First-principles data

Ir₃YB₂ [#191], relaxed using the r2SCAN functional by r2SCAN + Boltzmann transport with a constant relaxation time (remark: this method missed its lab check on Hall coefficients for a constant mean free path; so anisotropic that a polycrystal's value can lie far from the mean) → low-field Hall coefficient R_0 for H ∥ a at T = 295 K 2.60 ×10⁻¹⁰ m³/C, ordinary weak-field Hall coefficient at 295 K with the field along the c axis (negative for electron-like carriers) -5.28 ×10⁻¹⁰ m³/C, direction-averaged ordinary low-field Hall coefficient R_H at 295 K (negative for electrons) -0.023 ×10⁻¹⁰ m³/C
Os₈Y₃B₆ [#69], r2SCAN-optimized geometry with lattice parameters a < b < c by r2SCAN + spin-orbit coupling + Boltzmann transport with a constant mean free path (remark: the same calculation in r2SCAN missed its lab check) → low-field Hall coefficient R_0 for H ∥ a at T = 295 K 4.41 ×10⁻¹⁰ m³/C, low-field Hall coefficient R_0 for H ∥ b at T = 295 K 4.88 ×10⁻¹⁰ m³/C, ordinary weak-field Hall coefficient at 295 K with the field along the c axis (negative for electron-like carriers) -3.78 ×10⁻¹⁰ m³/C, direction-averaged ordinary low-field Hall coefficient R_H at 295 K (negative for electrons) 1.83 ×10⁻¹⁰ m³/C
Re₂BiO₆ [#15], r2SCAN-optimized geometry with lattice parameters b < c < a by r2SCAN + spin-orbit coupling + Boltzmann transport with a constant relaxation time (remark: the same calculation in r2SCAN missed its lab check on Hall coefficients for a constant mean free path; so anisotropic that a polycrystal's value can lie far from the mean) → direction-averaged ordinary low-field Hall coefficient R_H at 295 K (negative for electrons) -2.77 ×10⁻¹⁰ m³/C
SnGaCa [#194], relaxed using the r2SCAN functional by r2SCAN + spin-orbit coupling + Boltzmann transport with a constant mean free path (remark: the same calculation in r2SCAN missed its lab check; a component's sign depends on the scattering that is assumed) → low-field Hall coefficient R_0 for H ∥ a at T = 295 K -35.4 ×10⁻¹⁰ m³/C, ordinary weak-field Hall coefficient at 295 K with the field along the c axis (negative for electron-like carriers) -27.0 ×10⁻¹⁰ m³/C, direction-averaged ordinary low-field Hall coefficient R_H at 295 K (negative for electrons) -32.6 ×10⁻¹⁰ m³/C
TlNa₂ [#20], geometry optimized at the r²SCAN level, axis convention a < c < b by PBEsol + Boltzmann transport with a constant relaxation time (remark: the same calculation in r2SCAN missed its lab check on Hall coefficients for a constant mean free path) → low-field Hall coefficient R_0 for H ∥ a at T = 295 K -3.72 ×10⁻¹⁰ m³/C, low-field Hall coefficient R_0 for H ∥ b at T = 295 K -93.5 ×10⁻¹⁰ m³/C, ordinary weak-field Hall coefficient at 295 K with the field along the c axis (negative for electron-like carriers) -116 ×10⁻¹⁰ m³/C, direction-averaged ordinary low-field Hall coefficient R_H at 295 K (negative for electrons) -70.9 ×10⁻¹⁰ m³/C
La2Pd2In [P4/mbm], r2SCAN structure by PBEsol + Boltzmann transport with a constant mean free path (remark: the same calculation in r2SCAN missed its lab check; the mean Hall coefficient's sign depends on the scattering that is assumed) → low-field Hall coefficient R_0 for H ∥ a at T = 295 K 0.668 ×10⁻¹⁰ m³/C, ordinary weak-field Hall coefficient at 295 K with the field along the c axis (negative for electron-like carriers) 3.13 ×10⁻¹⁰ m³/C, direction-averaged ordinary low-field Hall coefficient R_H at 295 K (negative for electrons) 1.49 ×10⁻¹⁰ m³/C
LuTl3 [Pm-3m] by PBEsol + Boltzmann transport with electron-phonon scattering (remark: the same calculation in r2SCAN missed its lab check on Hall coefficients for a constant mean free path) → ordinary Hall coefficient R_0 in the weak-field limit at 295 K (negative for electron-like carriers) -2.41 ×10⁻¹⁰ m³/C, Hall mobility limited by electron-phonon scattering at T = 295 K 15 cm²/Vs
L12 Pt₃Sc, relaxed using the r2SCAN functional by r2SCAN + Boltzmann transport with a constant relaxation time (remark: this method missed its lab check on Hall coefficients for a constant mean free path) → ordinary Hall coefficient R_0 in the weak-field limit at 295 K (negative for electron-like carriers) 2.11 ×10⁻¹⁰ m³/C
B2 AlRh [#221] by PBEsol + Boltzmann transport with electron-phonon scattering (remark: the same calculation in r2SCAN missed its lab check on Hall coefficients for a constant mean free path) → ordinary Hall coefficient R_0 in the weak-field limit at 295 K (negative for electron-like carriers) 2.15 ×10⁻¹⁰ m³/C, Hall mobility limited by electron-phonon scattering at T = 295 K 51 cm²/Vs
In₂CuCa [#63], geometry optimized at the r²SCAN level, axis convention a < c < b by HSE06 + Boltzmann transport with a constant mean free path (remark: the same calculation in r2SCAN missed its lab check) → low-field Hall coefficient R_0 for H ∥ a at T = 295 K -3.07 ×10⁻¹⁰ m³/C, low-field Hall coefficient R_0 for H ∥ b at T = 295 K 3.45 ×10⁻¹⁰ m³/C, ordinary weak-field Hall coefficient at 295 K with the field along the c axis (negative for electron-like carriers) 2.61 ×10⁻¹⁰ m³/C, direction-averaged ordinary low-field Hall coefficient R_H at 295 K (negative for electrons) 0.998 ×10⁻¹⁰ m³/C
AuLa₂ [#62], crystal structure from r2SCAN, cell edges b, a, c in order of increasing length by r2SCAN + Boltzmann transport with a constant mean free path (remark: this method missed its lab check; a component's sign depends on the scattering that is assumed; so anisotropic that a polycrystal's value can lie far from the mean) → low-field Hall coefficient R_0 for H ∥ a at T = 295 K 1.19 ×10⁻¹⁰ m³/C, low-field Hall coefficient R_0 for H ∥ b at T = 295 K 6.06 ×10⁻¹⁰ m³/C, ordinary weak-field Hall coefficient at 295 K with the field along the c axis (negative for electron-like carriers) -0.472 ×10⁻¹⁰ m³/C, direction-averaged ordinary low-field Hall coefficient R_H at 295 K (negative for electrons) 2.26 ×10⁻¹⁰ m³/C
C14 Laves phase Re₂Y, relaxed using the r2SCAN functional by r2SCAN + Boltzmann transport with a constant relaxation time (remark: this method missed its lab check on Hall coefficients for a constant mean free path; the mean Hall coefficient's sign depends on the scattering that is assumed) → low-field Hall coefficient R_0 for H ∥ a at T = 295 K 0.044 ×10⁻¹⁰ m³/C, ordinary weak-field Hall coefficient at 295 K with the field along the c axis (negative for electron-like carriers) 6.86 ×10⁻¹⁰ m³/C, direction-averaged ordinary low-field Hall coefficient R_H at 295 K (negative for electrons) 2.32 ×10⁻¹⁰ m³/C
MAX-phase GaTi₂C by r2SCAN + Boltzmann transport with electron-phonon scattering (remark: this method missed its lab check on Hall coefficients for a constant mean free path; so anisotropic that a polycrystal's value can lie far from the mean) → low-field Hall coefficient R_0 for H ∥ a at T = 295 K 0.801 ×10⁻¹⁰ m³/C, ordinary weak-field Hall coefficient at 295 K with the field along the c axis (negative for electron-like carriers) 1.93 ×10⁻¹⁰ m³/C, direction-averaged ordinary low-field Hall coefficient R_H at 295 K (negative for electrons) 1.18 ×10⁻¹⁰ m³/C, phonon-limited Hall mobility at 295 K from direction-averaged transport coefficients 8.2 cm²/Vs
Pt₈Ti [#139], relaxed using the r2SCAN functional by r2SCAN + spin-orbit coupling + Boltzmann transport with a constant relaxation time (remark: the same calculation in r2SCAN missed its lab check on Hall coefficients for a constant mean free path; the mean Hall coefficient's sign depends on the scattering that is assumed) → low-field Hall coefficient R_0 for H ∥ a at T = 295 K -1.36 ×10⁻¹⁰ m³/C, ordinary weak-field Hall coefficient at 295 K with the field along the c axis (negative for electron-like carriers) -1.90 ×10⁻¹⁰ m³/C, direction-averaged ordinary low-field Hall coefficient R_H at 295 K (negative for electrons) -1.54 ×10⁻¹⁰ m³/C
Pd₄S [#114], relaxed using the r2SCAN functional by r2SCAN + spin-orbit coupling + Boltzmann transport with a constant mean free path (remark: the same calculation in r2SCAN missed its lab check; the mean Hall coefficient's sign depends on the scattering that is assumed) → low-field Hall coefficient R_0 for H ∥ a at T = 295 K 3.42 ×10⁻¹⁰ m³/C, ordinary weak-field Hall coefficient at 295 K with the field along the c axis (negative for electron-like carriers) -0.628 ×10⁻¹⁰ m³/C, direction-averaged ordinary low-field Hall coefficient R_H at 295 K (negative for electrons) 2.07 ×10⁻¹⁰ m³/C
In₄Sr [#12], r2SCAN-optimized geometry with lattice parameters b < c < a by r2SCAN + Boltzmann transport with a constant relaxation time (remark: this method missed its lab check on Hall coefficients for a constant mean free path; the mean Hall coefficient's sign depends on the scattering that is assumed; so anisotropic that a polycrystal's value can lie far from the mean) → direction-averaged ordinary low-field Hall coefficient R_H at 295 K (negative for electrons) 3.22 ×10⁻¹⁰ m³/C
Bi₃PbIn₄ [#140], relaxed using the r2SCAN functional by r2SCAN + Boltzmann transport with a constant mean free path (remark: this method missed its lab check; without dispersion, so weakly bound layers or chains may lie too far apart; so anisotropic that a polycrystal's value can lie far from the mean) → low-field Hall coefficient R_0 for H ∥ a at T = 295 K 11.8 ×10⁻¹⁰ m³/C, ordinary weak-field Hall coefficient at 295 K with the field along the c axis (negative for electron-like carriers) 3.45 ×10⁻¹⁰ m³/C, direction-averaged ordinary low-field Hall coefficient R_H at 295 K (negative for electrons) 9.01 ×10⁻¹⁰ m³/C
PdSrSi [#198], relaxed using the r2SCAN functional by r2SCAN + spin-orbit coupling + Boltzmann transport with a constant relaxation time (remark: the same calculation in r2SCAN missed its lab check on Hall coefficients for a constant mean free path) → ordinary Hall coefficient R_0 in the weak-field limit at 295 K (negative for electron-like carriers) 12.8 ×10⁻¹⁰ m³/C
Cd₂PdSr [#63], geometry optimized at the r²SCAN level, axis convention a < c < b by HSE06 + Boltzmann transport with a constant mean free path (remark: the same calculation in r2SCAN missed its lab check; the mean Hall coefficient's sign depends on the scattering that is assumed; so anisotropic that a polycrystal's value can lie far from the mean) → low-field Hall coefficient R_0 for H ∥ a at T = 295 K -1.41 ×10⁻¹⁰ m³/C, low-field Hall coefficient R_0 for H ∥ b at T = 295 K -1.04 ×10⁻¹⁰ m³/C, ordinary weak-field Hall coefficient at 295 K with the field along the c axis (negative for electron-like carriers) 1.58 ×10⁻¹⁰ m³/C, direction-averaged ordinary low-field Hall coefficient R_H at 295 K (negative for electrons) -0.291 ×10⁻¹⁰ m³/C
ThCr2Si2-type Co₂ScSi₂, relaxed using the r2SCAN functional by HSE06 + Boltzmann transport with a constant relaxation time (remark: the same calculation in r2SCAN missed its lab check on Hall coefficients for a constant mean free path; a component's sign depends on the scattering that is assumed) → low-field Hall coefficient R_0 for H ∥ a at T = 295 K 4.11 ×10⁻¹⁰ m³/C, ordinary weak-field Hall coefficient at 295 K with the field along the c axis (negative for electron-like carriers) 2.39 ×10⁻¹⁰ m³/C, direction-averaged ordinary low-field Hall coefficient R_H at 295 K (negative for electrons) 3.54 ×10⁻¹⁰ m³/C
InAu₂Y₂ [#127], relaxed using the r2SCAN functional by r2SCAN + Boltzmann transport with a constant relaxation time (remark: this method missed its lab check on Hall coefficients for a constant mean free path; the mean Hall coefficient's sign depends on the scattering that is assumed; so anisotropic that a polycrystal's value can lie far from the mean) → low-field Hall coefficient R_0 for H ∥ a at T = 295 K -0.926 ×10⁻¹⁰ m³/C, ordinary weak-field Hall coefficient at 295 K with the field along the c axis (negative for electron-like carriers) -2.48 ×10⁻¹⁰ m³/C, direction-averaged ordinary low-field Hall coefficient R_H at 295 K (negative for electrons) -1.45 ×10⁻¹⁰ m³/C
LaPtGa [Pnma], r2SCAN structure, axes b < a < c by r2SCAN + spin-orbit coupling + Boltzmann transport with a constant relaxation time (remark: the same calculation in r2SCAN missed its lab check on Hall coefficients for a constant mean free path; the mean Hall coefficient's sign depends on the scattering that is assumed) → low-field Hall coefficient R_0 for H ∥ a at T = 295 K 5.87 ×10⁻¹⁰ m³/C, low-field Hall coefficient R_0 for H ∥ b at T = 295 K -1.22 ×10⁻¹⁰ m³/C, ordinary weak-field Hall coefficient at 295 K with the field along the c axis (negative for electron-like carriers) 5.42 ×10⁻¹⁰ m³/C, direction-averaged ordinary low-field Hall coefficient R_H at 295 K (negative for electrons) 3.36 ×10⁻¹⁰ m³/C
Pb₃Zr₅ [#193], relaxed using the r2SCAN functional by LAK + Boltzmann transport with a constant mean free path (remark: the same calculation in r2SCAN missed its lab check; a component's sign depends on the scattering that is assumed) → low-field Hall coefficient R_0 for H ∥ a at T = 295 K -2.95 ×10⁻¹⁰ m³/C, ordinary weak-field Hall coefficient at 295 K with the field along the c axis (negative for electron-like carriers) 6.73 ×10⁻¹⁰ m³/C, direction-averaged ordinary low-field Hall coefficient R_H at 295 K (negative for electrons) 0.274 ×10⁻¹⁰ m³/C
Be₁₂Mo [#139], relaxed using the r2SCAN functional by HSE06 + Boltzmann transport with a constant relaxation time (remark: the same calculation in r2SCAN missed its lab check on Hall coefficients for a constant mean free path; the mean Hall coefficient's sign depends on the scattering that is assumed) → low-field Hall coefficient R_0 for H ∥ a at T = 295 K 4.13 ×10⁻¹⁰ m³/C, ordinary weak-field Hall coefficient at 295 K with the field along the c axis (negative for electron-like carriers) 10.4 ×10⁻¹⁰ m³/C, direction-averaged ordinary low-field Hall coefficient R_H at 295 K (negative for electrons) 6.23 ×10⁻¹⁰ m³/C